[PBE0-D3(BJ)/SMD//B3LYP-D4 with no outer waters] displacement of one H2O from [Ga(NO3)(H2O)5]²⁺(aq) by NO3⁻(aq) to form [Ga(NO3)2(H2O)4]⁺(aq), ligand, in any protonation state: nitrate (remark: the same calculation in ωB97M-V/SMD missed its lab check; the method's mean absolute error on like measurements is 8.8 log units): binding constant expressed as log10 K at 25 °C = 1.8
[r2SCAN] In2O3 (amorphous), In atom (bonded to 6 O at 2.06 to 2.40 Å), sample 2, generated by quenching, no defect introduced (remark: such values missed their lab check, which had only other elements; a learned potential made the glass): nuclear quadrupole interaction constant C_Q(¹¹⁵In) = -98 MHz, η_Q = 0.29
[r2SCAN] amorphous oxide with a metal composition of In:Ga:Zn = 4:1:1, O atom (bonded to 1 In, 1 Ga and 1 Zn; 1.96 Å from the defect) at interstitial H (charge +1; as a hydroxyl; nearest metals In at 2.4 Å, In at 2.6 Å, In at 2.7 Å, Zn at 2.7 Å and In at 3.1 Å) (remark: such values missed their lab check; a learned potential made the glass): ¹⁷O quadrupolar coupling constant C_Q = 4.58 MHz, η_Q = 0.82
[CCSD(T)//PBE0-D3(BJ)] gas-phase reaction Ti(NMe2)4 + HF → TiF(NMe2)3 + HNMe2 (remark: not checked against measurements): heat of reaction at 298 K (ΔH, negative if exothermic) = -99.1 kJ mol⁻¹
[PBE0-D3(BJ)] gaseous Mn(Me-amd)2, Me-amd: N,N'-dimethylacetamidinato: closest Mn-N separation between the central atom and its ligands = 2.104 angstrom, maximum centre–ligand Mn–N bond distance = 2.109 angstrom, intrinsic atomic orbital (IAO) charge of the central Mn atom = 1.29 e, QTAIM atomic charge q(Mn) at the central atom = 1.41 e
[LAK ΔSCF on r2SCAN geometries] InGaZnO4 (amorphous), In atom (with a share of the trapped electrons; neighbours O at 2.16, 2.21, 2.32 and 2.33 Å; nearest metal Zn at 2.73 Å; 1.9 Å from the defect) at an O vacancy (charge 0; the missing O was bonded to 2 In, 1 Ga and 1 Zn; nearest metals In at 1.9 Å, Zn at 2.0 Å, Ga at 2.0 Å, In at 2.1 Å and Zn at 3.3 Å) (remark: not checked against measurements; a learned potential made the glass): In 3d BE shift vs. mean In BE of the defect-free film = 0.00 eV
[PBE0-D3(BJ) on r2SCAN+rVV10 geometries] organosilica glass (SiCOH) with Si:CH3 = 3:2 (model composition Si27C18O45H54), reaction Si-CH3 + H2O → Si-OH + CH4 of one molecule with one Si-CH3 bond, one site picked for a low-lying TS, d(Si–C) = 1.83 Å, attacked Si bound to 3 O + 1 C, leaving C to 3 H + 1 Si, ∠Si–C–X = 110°, 111°, 113° (remark: barely checked against measurements; the glass is a bond-switching model; probably about 0.2 eV too low, to judge by coupled cluster on molecules): transition-state energy relative to the gas-phase molecule and pristine glass = 1.69 eV, ΔE‡ relative to the molecule's lowest minimum beside the bond = 2.03 eV
[HSE06] CoPtO2 delafossite, crystal structure from r2SCAN: Sharvin conductance per unit area through the (0001) plane = 0.0142 ×10¹⁵ S/m², Sharvin conductance per unit area through the (10-10) plane = 0.398 ×10¹⁵ S/m², Sharvin conductance per unit area through the (11-20) plane = 0.436 ×10¹⁵ S/m², Sharvin conductance per unit area through the (10-11) plane = 0.394 ×10¹⁵ S/m²
[RPBE//rev-vdW-DF2] CH3CO on Zn-precovered Ir(111) (15.5 Zn/nm²), lateral cell area: 1.03 nm² (remark: the same calculation in rev-vdW-DF2 missed its lab check on clean surfaces): formation energy (gas-phase references: CH4, H2O, H2) = 3.64 eV, change in E_ads with respect to the pristine surface (positive = less strongly bound) = 1.42 eV
[LDA] TiO2 (anatase, 8 f.u. cell, 3 Ge in place of Ti), P2, one SQS, σ_ij = 0, ideal anatase frame with a ≤ b (remark: not checked against measurements; includes local shifts around the defects): average polar displacement of Ti along a = 0.003 angstrom, polar displacement parallel to b averaged over titanium sites = 0.003 angstrom, mean Ti polar displacement along the c axis = 0.000 angstrom, ionic polarisation using formal charges = 0.1 μC cm⁻²
[PBEsol ΔSCF on r2SCAN+rVV10 geometries] OH-terminated amorphous Al2O3 (7.2 OH nm⁻²), C atom (bonded to 3 H and Si) of intact adsorbed SiMeCl3, θ = 0.90 nm⁻² (remark: not checked against measurements; one small patch, and a learned potential made the glass; the surface is metastable, as it has a lower form; at best metastable, as a reacted form is lower; a bond of the surface opens): core-level C 1s binding-energy shift (relative to C bonded to 3 H and Si in gaseous SiMeCl3) = -1.81 eV
[r2SCAN] Cl on O's site in amorphous In-Ga-Zn oxide (In:Ga:Zn = 1:4:1), at an O site originally bonded to Ga at 1.91 Å, Zn at 1.92 Å, In at 2.44 Å (remark: a learned potential made the glass; not checked against measurements; one site in one model; includes a lasting rearrangement of the glass): (+1/−1) transition level below the conduction band = -1.21 eV
[PBE0-D3(BJ)//ωB97X-D3(BJ)] polar dissociation of an isolated SeI4 molecule to SeI3⁺ and I⁻ by electron impact (remark: not checked against measurements): reaction threshold energy from thermochemistry at 0 K = 5.35 eV
[PBE0-D3(BJ)//ωB97X-D3(BJ)] electron-impact cracking of NiF(OH) gas to Ni(OH)⁺ + F + 2e⁻ (remark: not checked against measurements): reaction threshold energy from thermochemistry at 0 K = 13.37 eV
[optB88-vdW//rev-vdW-DF2] reaction Rh(CO)* → Rh* + CO* on Si-terminated MnP-type RhSi(011) (axes b < a < c) (remark: this method puts whole depositions too far uphill): reaction energy with each species adsorbed separately = 0.84 eV
[r2SCAN ΔSCF] amorphous In-Ga-O with In:Ga = 1:2, O atom (of a hydroxyl; neighbours In at 2.13 Å (which has 6 O), In at 2.17 Å (6 O); H at 0.980 Å; 0.98 Å from the defect) at interstitial H (charge +1; as a hydroxyl; nearest metals Ga at 2.4 Å, In at 2.5 Å, Ga at 2.6 Å, In at 2.7 Å and Ga at 2.8 Å) (remark: a learned potential made the glass; without the cell's charged background, about 0.2 eV higher per unit of positive charge): O 1s BE shift vs. mean O BE of the defect-free film = 0.61 eV
[HSE06 on r2SCAN geometries] amorphous oxide with a metal composition of In:Ga:Zn = 1:3:6, O atom (bonded to 2 Ga and 1 Zn; 2.92 Å from the defect) at interstitial H (charge -1; as H on metal; nearest metals Ga at 1.6 Å, In at 2.4 Å, Zn at 2.9 Å, Ga at 2.9 Å and Ga at 3.0 Å) (remark: such values missed their lab check; a learned potential made the glass; usually not the lowest form at this charge): ¹⁷O quadrupolar coupling constant C_Q = 5.42 MHz
[PBEsol ΔSCF on r2SCAN+rVV10 geometries] amorphous SiO2 with 4.1 F atoms/nm², surface O atom (bonded to Si, and to C of the adsorbate; 2.1 Å below the adsorbate-free surface's top heavy atom) beside reacted butanal (inserted into a surface Si-O bond), θ = 0.69 nm⁻² (remark: its lab check passed, but had no case like this; one small patch, and a learned potential made the glass; the surface is metastable, as it has a lower form; other products may be lower): O 1s XPS binding energy referred to the vacuum level of the surface before adsorption and calibrated to a single measured peak = 538.41 eV, O 1s binding energy shift relative to the substrate peak = -0.36 eV
[r2SCAN+rVV10] clean Cu(111) surface, reaction RuO4 → RuO3* + O* at a full inhibitor layer of 1,3-dimethylimidazol-2-ylidene (bound by IMe → C5H7N2* + ½ H2; 3.4 per nm²), slab cell with a surface area of 1.48 nm² (remark: the inhibitors move aside, over an unknown barrier): Ru–O distance of the forming or breaking bond in the activated complex = 2.06 angstrom, Ru–Cu distance of the forming or breaking bond in the activated complex = 2.97 angstrom, O–Cu distance of the forming or breaking bond in the activated complex = 2.05 angstrom
[ωB97M-V/SMD//B3LYP-D4] second transition state in the aqueous cleavage of the Si-N bond of Si(OH)2-NH in the ring Si(OH)2NH(SiH2NH)3 (a cluster model of silicon nitride) by water (helped by H3PO4), 3 further explicit waters, etchant at 1 mol/L, associative path; at this point: H transfer: Wiberg bond index of the Si–N bond to the leaving group = 0.40, IAO atomic charge at the Si centre = 1.81 e, q_IAO(leaving N) = -0.94 e
[r2SCAN+rVV10//rev-vdW-DF2] EtCp adsorbed on Ru(0001) (remark: the same calculation in rev-vdW-DF2 missed its lab check): formation energy relative to CH4(g) and H2(g) = 5.09 eV
[r2SCAN+rVV10] hydrogen-covered silicon (001)-2×1 surface with its in-plane lattice parameter changed by −3.0%, reaction BH3(g) + H* → BH2* + H2(g) (exchange with a surface group; the two bonds swap partners) at a surface Si atom, lateral cell area of 2.22 nm² (remark: not checked against measurements; other bonds change too): E(separated products) − E(separated reactants) = -0.14 eV
[scalar-relativistic LDA] Ar–Ge pair (neutral atoms, isolated), lowest electronic state obtained, classical binary collision, repulsive part of the potential only, energy in the centre-of-mass frame (remark: not checked against measurements): momentum transfer cross-section σ_mt at a collision energy of 100 eV = 3.69 Å², momentum transfer cross-section σ_mt at a collision energy of 300 eV = 2.11 Å², momentum transfer cross-section σ_mt at a collision energy of 1000 eV = 1.05 Å², momentum transfer cross-section σ_mt at a collision energy of 3000 eV = 0.512 Å²
[r2SCAN+rVV10//rev-vdW-DF2] the reaction SiH3F* → SiH3* + F* on Si-terminated IrSi(011) (axes b < a < c) (remark: the same calculation in rev-vdW-DF2 missed its lab check; it probably has a faster way to split): transition-state energy relative to the adsorbed reactant = 0.36 eV, transition-state level on the energy profile, with the gas-phase reactant as zero = -0.01 eV